## N₂O(ads) → NO(ads) + N(ads) on Rh(111) at a CH₂CHCH₂ precoverage of 3.0 nm⁻², 1.01 nm² cell
r2SCAN+rVV10//rev-vdW-DF2 results
remark: the same calculation in rev-vdW-DF2 missed its lab check on clean surfaces' barriers; the slab's lower magnetic state isn't used
activation barrier from the adsorbed reactant: 0.19 eV
reverse activation barrier from the separately adsorbed products: 2.13 eV
energy of the transition state relative to the gas-phase reactant: -0.75 eV
energy of the transition state less that on the clean surface, both relative to the gas: -0.12 eV

## IrF₆(ads) → IrF₅(ads) + F(ads) on Ir(211) at a NH precoverage of 7.3 nm⁻², 1.09 nm² cell
rev-vdW-DF2 results
remark: this method missed its lab check on clean surfaces' barriers; includes a transfer of charge that depends on the cell, and is probably overstated; the layer rearranges into a higher form than its reference, and a lower one may exist
activation barrier from the adsorbed reactant: 0.77 eV

## the reaction Ru(cymene)(chd)* → Ru(cyclo[CH2CHCHCHCHCH])(cymene)* + H* on Ru(0001) precovered with 5.0 O per nm², 1.59 nm² cell, chd: 1,3-cyclohexadiene, cymene: p-cymene
RPBE//rev-vdW-DF2 results
remark: the reactant is unbound in this method, so this means little
activation barrier from the adsorbed reactant: 1.11 eV

## HCOOH(ads) → HCOO(ads) + H(ads) on Mo(110) at a CO precoverage of 7.1 nm⁻², 1.12 nm² cell
RPBE//rev-vdW-DF2 results
remark: the layer rearranges into a higher form than its reference, and a lower one may exist
activation barrier from the adsorbed reactant: 0.44 eV
reverse activation barrier from the separately adsorbed products: 1.35 eV
energy of the transition state less that on the clean surface, both relative to the gas: 0.31 eV